Formula & Symmetry & Theory & Formation energy [eV per atom] \\
\hline
ZrIBr & P31m & r²SCAN & -1.2 \\
intermetallic LaFe4Al8 & P1 & r²SCAN & -0.3 \\
Ti2VMoTe5 & P-1 & r2SCAN+rVV10 & -0.6 \\
ZnNi2GeO5 & P21/m & r2SCAN+U & -1.6 \\